First-principles data

HSE06 predicts that KInSi2O6 in C2/c, monoclinic has a ΔE_f of -2.47 eV atom⁻¹.

optB88-vdW gives NbRu5Si4 in P4/mmm, tetragonal a theoretical electronic band gap of 0.00 eV.

B3LYP predicts that AgCuTlInS4 in I-4 has a theoretical electronic band gap of 0.77 eV.

RS-DDH predicts that Sn2HfGeN4 in Cm, monoclinic (+2% axial strain in the [010] direction) has a theoretical minimum vertical band gap of 2.326 eV.